Simulation summary

We ran HSE06 (partly with r2SCAN force constants) + T-matrix and Boltzmann transport on the Ni interstitial (Ni$_{i}$) in m-HfO$_2$ (+2 charge state, excluding phonon scattering by free carriers, isotropic average) (remark: the same calculation in r2SCAN missed its lab check on dopants that give free carriers; the defect's scattering is probably a little low; the host's anharmonic force constants fit less well than usual) and found that its threshold defect concentration (10% decrease in lattice thermal conductivity κ$_{lat}$, 300 K) is 7e+19 per cm³. We ran r2SCAN+rVV10 on one Zr atom on a free-standing graphene membrane with a N-substituted one-ring nanopore (6 C atoms missing, 6 rim atoms replaced by N) (remark: not checked against measurements; the atom falls into the opening, which then holds it; leaving the opening costs more) and found that its E$_b$ for penetration through the sheet, from the landing site is 0.00 eV. When interstitial oxygen in amorphous InGaZnO$_4$ (at a site where it rests at charge 0 as a peroxide ion, with O bonded to Ga at 1.86 Å, Ga at 2.25 Å, and O bonded to Zn at 1.92 Å) is calculated with HSE06 (remark: a learned potential made the glass; not checked against measurements, and a related check on crystals missed; a single hole may be bound too weakly; one site in one model; includes a lasting rearrangement of the glass), the effective U parameter (correlation energy) is -0.10 eV. When the reaction [Fe(H$_2$O)$_6$]³⁺ + C$_2$H$_6$O$_2$ ⇌ [Fe(C$_2$H$_6$O$_2$)(H$_2$O)$_4$]³⁺ + 2 H$_2$O in aqueous solution (ligand, in any protonation state: ethylene glycol) is calculated with ωB97M-V/C-PCM//B3LYP-D4 with no outer waters (remark: the same calculation in ωB97M-V/SMD missed its lab check), the log stability constant (log₁₀ K) at 25 °C is 0.7. When the gas-phase dissociative ionization e⁻ + BMe2(OtBu) → BMe2 + OtBu⁺ (rearranged) + 2 e⁻ is calculated with ωB97M-V//ωB97X-D3(BJ) (remark: not checked against measurements), the thermochemical threshold E$_{th}$(0 K) is 11.65 eV. We ran r2SCAN with half a core hole on an O atom (of a hydroxyl; neighbours Ga at 2.03 Å (which has 5 O), Ga at 2.05 Å (5 O), Zn at 2.22 Å (5 O); H at 0.981 Å; 0.98 Å from the defect) at interstitial H (charge +1; as a hydroxyl; nearest metals Ga at 2.4 Å, Ga at 2.4 Å, Zn at 2.4 Å, Ga at 2.7 Å and Zn at 2.9 Å) in amorphous In-Ga-Zn-O (In:Ga:Zn = 1:2:1) (spectrum broadened by 1 eV, photon energies calibrated using the experimental ZnO peak) (remark: not checked against measurements; a learned potential made the glass) and found that its O K-edge absorption cross section at the 1st of 3 peaks is 0.69 Mb, its O K-edge absorption cross section at the 2nd of 3 peaks is 1.16 Mb and its photoabsorption cross-section σ at the 3rd of 3 O K-edge peaks is 1.33 Mb. We ran ωB97M-V//ωB97X-D3(BJ) on gaseous Nb(SH)3⁻ (rearranged, anion of: tris(sulfanyl)niobium) and found that its spin multiplicity of the lowest electronic state is 2. We ran B2GP-PLYP-D3(BJ)//ωB97X-D3(BJ) on the gas-phase dissociation Ti(NH2)3 → Ti(NH2)2 + NH2 (remark: not checked against measurements) and found that its bond dissociation energy D_0 is 4.09 eV. When a surface Si atom (bonded to 3 Si, and to N of the adsorbate; 0.4 Å below the adsorbate-free surface's top heavy atom) beside reacted SiH(NMe2)3 (split into C4H13N2Si (on Si) and C2H6N (on Si)) on bare Si(100), with buckled dimers (p(2×2)) (coverage 0.85 per nm²) is calculated with PBEsol ΔSCF on r2SCAN+rVV10 geometries (remark: its lab check passed, but had no case like this; other products may be lower), the Si 2p3/2 XPS peak position on a binding-energy scale zeroed at the adsorbate-free surface's vacuum level and calibrated with one measured line is 105.03 eV and the XPS chemical shift of Si 2p3/2 from the substrate component is 0.68 eV. When cubic rocksalt (B1) AlN with 16.7% boron substitution on the cation sublattice (no applied stress, one SQS realization with cell contents Al$_{40}$B$_8$N$_{48}$) is calculated with r2SCAN+rVV10, the effective CN of Al is 5.6, the mean interatomic distance from Al to its bonded neighbors is 2.008 Å, the effective CN of B is 2.9, the mean interatomic distance from B to its bonded neighbors is 1.488 Å, the effective CN of N is 3.7 and the mean interatomic distance from N to its bonded neighbors is 1.786 Å. We ran rev-vdW-DF2 on the reaction SiHCl2* → SiCl2* + H* on Si-terminated ZrSi2(021) (axes c < a < b) (remark: not checked against measurements) and found that its ΔE of reaction with adsorbates at infinite separation is -0.36 eV. We ran PBE0-D3(BJ)//ωB97X-D3(BJ) on dissociative electron attachment to gas-phase VO$_2$Br yielding O⁻ and VOBr (remark: not checked against measurements) and found that its thermochemical threshold E$_{th}$(0 K) is 3.65 eV.